DFT results

## initially bare NiAl(110), after adsorbing 4.3 F per nm², removal of one surface atom as NiF2(g), 0.92 nm² cell
rev-vdW-DF2//r2SCAN+rVV10 results
remark: not checked against measurements; a rebuilt layer, which a real surface needn't reach; an upper bound
removal energy of the most easily removed site found, with surface species providing any ligands: 6.05 eV